Simulation summary

Compound	Space group	Method	Remark	Formation energy from the elements [eV atom⁻¹]
Hf2TiVN2	Pm	DFT-LDA	doubtful: it includes the strain energy of another functional's geometry	-1.41